{"compound": "Ag2Au2TeSe", "space_group": "Cmm2", "method": "LDA", "remark": "doubtful: the cell and its end members may not have kept one structure", "ΔH_mix relative to Ag4TeSe (P4mm) and Au4TeSe (P4mm) [meV/atom]": -28.74}